Simulation summary

amorphous 1:3:6 indium-gallium-zinc oxide, O atom (bonded to 1 In and 3 Zn; 2.85 Å from the defect) at an O vacancy (charge +2; the missing O was bonded to 3 In and 1 Zn; nearest metals Zn at 2.4 Å, In at 2.4 Å, In at 2.5 Å, In at 2.7 Å and In at 2.9 Å) | r2SCAN (remark: such values missed their lab check; a learned potential made the glass; includes a lasting rearrangement of the glass) | ¹⁷O C_Q: -2.14 MHz | η (EFG): 0.25
monoclinic Ga2O3, Be–Al complex (Be_Ga–Al_Ga), charge +1, spin 1, on the Ga site with 4 O at a mean 1.84 Å and the Ga site with 6 O at a mean 2.00 Å, about C1 symmetry, nucleus: Ga with 6 O at 1.92 to 2.16 Å, 2.16 Å from the atom with the most spin | HSE06 (remark: the isotropic part lacks core polarization) | ⁶⁹Ga principal hyperfine coupling constant (smallest in magnitude): -18.1 MHz | gallium-69 hyperfine parameter along the principal axis of second-strongest coupling: -18.5 MHz | ⁶⁹Ga A-tensor eigenvalue of largest magnitude: -19.5 MHz